Simulation summary

## InGaAl2N4 (space group I-4), -2.4% uniaxial strain along [100]
r2SCAN+D3(BJ)-ATM results
total (electronic + ionic) dielectric constant: 9.4

## GeC (space group P63mc), on the lattice of SiC
PBEsol results
total (electronic + ionic) dielectric constant: 10.0

## GaAl3N4 (space group P-43m), -1% biaxial strain parallel to (001)
PBE results
total (electronic + ionic) dielectric constant: 9.0

## GaAlN2 (space group P3m1)
LDA results
total (electronic + ionic) dielectric constant: 9.1